CuAu-type In0.5Ga0.5P, -1% [001] uniaxial strain by GLLB-SC => computed electronic band gap 1.81 eV; vs expt.: In0.5Ga0.5P (phase not stated): band gap = 1.83 eV (p-type layer in tandem cell)
In3Al4P4As3 (R3m) by r²SCAN => hole conductivity effective mass (directional harmonic mean) 0.265 m_0
ordered Mg0.5Hg0.5O (C2/c) by AM05 => formation energy per atom -1.54 eV per atom
Ge5SSe3Te (R3m), at 1.5 GPa by PBEsol => lowest Γ-point phonon frequency excluding acoustic modes (imaginary reported as negative) 48.04 1/cm
Co7Ag (Fm-3m) by LDA (VWN) => computed electronic band gap 0.00 eV
Ba3Hf2SnO9 (P-3m1) by HSE06+BSE => binding energy of the lowest Q = 0 exciton 0.676 eV, optical gap (lowest bright exciton) 5.541 eV, n at 589 nm including e–h interaction 2.170
Ga4AsBi3 (P-43m) by PBEsol => computed electronic band gap 0.00 eV
ZrSe2 (R-3m), under 1 GPa by r2SCAN+D3(BJ) => average volume per atom 25.4 A^3/atom
BaCaMg (I4mm), +1% biaxial strain in the (110) plane by r²SCAN => density of states within about 0.2 eV of the Fermi energy 1.058 states/eV per atom, mean Fermi velocity ⟨vF⟩ 3.369 10⁵ m/s, total energy per atom referenced to zero strain 1.101 meV/atom, average of the two in-plane principal stresses (tension taken as positive) 0.380 GPa
CsBaF3 (R3c), fixed FrBaF3 cell by HSE06+BSE => n at 589 nm including e–h interaction 1.570
BaHBr2 (P2/m) by HSE06+BSE => n at 589 nm including e–h interaction 2.018
Ru2Pd4NiPtGe4 (I-42m) by r2SCAN+rVV10 (remark: doubtful: the cell and its end members may not have kept one structure) => mixing energy relative to RuPd2NiGe2 and RuPd2PtGe2 in the P-4m2 structure 9.248 meV/atom